m-hafnium(IV) oxide, Cu(i)-Sr(Hf) complex, ground-state configuration in each charge state / DFT (r2SCAN) (remark: the supercell may bias an open shell's anisotropy; not checked against measurements) / strain derivative of the formation energy in charge state 0 under tensile biaxial strain in the (001) plane -375 meV/% / slope of defect formation energy vs. axial tensile strain, uniaxial stress in the [100] direction, q = 0 -201 meV/%
amorphous In-Ga-Zn oxide (In:Ga:Zn = 2:1:2), In atom (bonded to 5 O; 3.20 Å from the defect) at interstitial H (charge -1; as H on metal; nearest metals In at 1.8 Å, In at 2.0 Å, Zn at 2.4 Å, Zn at 2.7 Å and In at 3.2 Å) / HSE06 on r²SCAN geometries (remark: such values missed their lab check, which had only other elements; a learned potential made the glass; usually not the lowest form at this charge) / ¹¹⁵In quadrupole coupling C_Q (eQV_zz/h) -123 MHz
the aqueous cleavage of the Ti-O bond of Ti(OH)3-OSi(OH)3 (a cluster model of a silicate of Ti) by H3PO4, 3 further explicit waters, etchant at 1 mol/L, an alternative to the lowest path found, a path on which the metal first binds the new group / ωB97M-V/SMD//B3LYP-D4 (remark: this method missed its lab check; the metal has fewer neighbors than in many solids, so may react far more easily than its film; the metal may hold too few waters; ωB97M-V's barriers on metals are below measured ones; forms with a further bridge, which can be much lower, were left out) / Gibbs free energy of activation ΔG‡ at 25 °C for the greatest climb from the reactants or any previously reached minimum 49.5 kJ/mol
the reaction CHCHCCHO* → CHCHCCH* + O* on Ir(100) / rev-vdW-DF2 (remark: not checked against measurements) / reaction energy with each species adsorbed separately 0.00 eV
amorphous In-Ga oxide (In:Ga = 1:1), O atom (bonded to 1 In and 2 Ga at 1.85 to 2.19 Å), defect-free, quenched sample 8 / LAK on r²SCAN geometries (remark: such values missed their lab check; a learned potential made the glass) / ¹⁷O C_Q 2.80 MHz
ordered Hf0.5Zr0.5O2 in Pc, no. 7, H(i)-W(Hf) complex, polar orthorhombic phase, Hf and Zr in alternate (001) planes, charge +1, spin 1, about C1 symmetry, nucleus: O with 1 W at 2.07 Å, 2 Zr at 2.15 to 2.28 Å and 1 Hf at 2.23 Å, 2.07 Å from the atom with the most spin / hybrid DFT (HSE06) (remark: the sign means little, as η is near 1) / nuclear quadrupole coupling constant of ¹⁷O 1.61 MHz / EFG asymmetry parameter η 1
gas-phase dissociative ionization e⁻ + RhCp(vtms) → Rh(vtms) + Cp⁺ + 2 e⁻, vtms: vinyltrimethylsilane / B2GP-PLYP-D3(BJ)//ωB97X-D3(BJ) (remark: not checked against measurements) / thermodynamic threshold (T = 0 K) 12.09 eV
SiH2I2(ads) → SiHI2(ads) + H(ads) on C54 TiSi2(111) (Si termination, N(CH3)2 precoverage 3.7 nm⁻²), A = 1.36 nm² / harmonic transition-state theory on rev-vdW-DF2 (remark: this method missed its lab check on clean surfaces' barriers; it may split as it lands) / log10(kf/s⁻¹) at 200 °C 3.6 / log10(kf/s⁻¹) at 300 °C 5.3 / log10(kf/s⁻¹) at 400 °C 6.5
an As vacancy near the interface of Al2O3 on In0.5Ga0.5As(110), 3.1 Å into the In0.5Ga0.5As from interface 1, the upper (110) face of In0.5Ga0.5As against Al2O3, at a site bonded to 2 Ga + 2 In / TASK (remark: one site in one model; one charge is only metastable; the same calculation in HSE06 missed its lab check) / ε(+3/+2) − E_VBM, In0.5Ga0.5As -0.09 eV
amorphous SiO2 surface model (OH coverage = 4.1 nm⁻²), band of the O-H stretch of hydrogen-bonded OH bonded to Si (one mode per cell) at the reacting site before the step O-H* + O-HfBr3* → (O)2HfBr2* + HBr (earlier: HfBr4 binds at O-H and loses Br as HBr), simulation cell of 1.5 nm² / DFT (PBEsol) (remark: not checked against measurements; one small patch, and a learned potential made the glass) / IR intensity per cell from the dynamic dipole normal to the surface 67 km/mol
amorphous SiOCN (hydrogen content 11 at.%, cell composition Si40O40N18C10H14), one He atom, at one cell's bottleneck, in a ring of 8 Si, 2 C, 1 N and 5 O atoms, centred 2.14 Å from the nearest atom of the undisturbed glass, closest contact He to H 2.19 Å / r²SCAN on r²SCAN+rVV10 geometries (remark: not checked against measurements; the glass is a bond-switching model) / gas permeation barrier, taken as the maximum insertion energy along the easiest path through the glass with respect to the free gas 0.34 eV / diffusion energy barrier ΔE_diff (top of the easiest pathway through the glass, with the lowest-energy site as zero) 0.34 eV
amorphous Al2O3 with 7.2 OH per nm², C atom (in C16H41N4Ta; bonded to 2 H, N and C; one of 6 alike) of reacted Ta(NtBu)(NEt2)3 (turned into C16H41N4Ta (with H2 from the slab, on O)), coverage 0.45 per nm² / HSE06 ΔSCF on r²SCAN+rVV10 geometries (remark: its lab check passed, but had no case like this; one small patch, and a learned potential made the glass; the surface is metastable, as it has a lower form; other products may be lower) / binding energy Eb of the carbon 1s level with respect to the vacuum level of the surface without adsorbates (calibrated to one measured line) 290.88 eV
aluminium nitride (AlN), N(i)-Sc(Al) complex, net charge 0, electron spin 1/2, roughly Cs local symmetry / hybrid DFT (HSE06) / total aluminum spin population 0.08 electrons / total nitrogen spin population 0.93 electrons / total scandium spin population -0.01 electrons
AuAl2 in Fm-3m, B trapped at a vacancy of Au, B next to 8 Al, including the vacancy's formation, B taken from α-rhombohedral B, removed Au referred to the pure element / PBEsol on rescaled r²SCAN geometries (remark: not checked against measurements) / heat of solution without zero-point correction 2.11 eV
gaseous GaMe2(tBu), name: (tert-butyl)dimethylgallium / binary-encounter-Bethe (BEB) theory on G0W0 levels//ωB97X-D3(BJ) (remark: not checked against measurements) / total electron-impact ionization cross section Q_ion(10 eV) 0.245 Å² / total electron-impact ionization cross section Q_ion(12 eV) 0.895 Å² / total electron-impact ionization cross section Q_ion(15 eV) 3.06 Å² / total electron-impact ionization cross section Q_ion(20 eV) 8.19 Å² / total electron-impact ionization cross section Q_ion(30 eV) 15.3 Å² / total electron-impact ionization cross section Q_ion(50 eV) 20.9 Å²
regular silicon-silicon bond near the interface of SiO2 with (001) silicon (structural model 2), 1.9 Å into the Si from interface 1, total charge 0, reaction: Si-Si + HF → Si-F + H-Si / hybrid DFT (HSE06) (remark: one path at one site in one model; an end point may not be fully relaxed; not checked against measurements) / reverse activation energy 2.47 eV